Computed values

When Ta7Pd6 [R-3m, no. 166] (with the lattice vectors of Ta7Ag6) is calculated with v2-sregTM, the density of electronic states g(E) within roughly 0.4 eV on either side of the Fermi level is 0.912 states/eV per atom.

When Yb3Ag2HgGe3 [Imm2, no. 44] is calculated with r2SCAN (remark: doubtful: the average over energy may be far from the value at the Fermi level itself, and can even change the other way), the density of electronic states g(E) within roughly 0.4 eV on either side of the Fermi level is 4.442 states/eV per atom.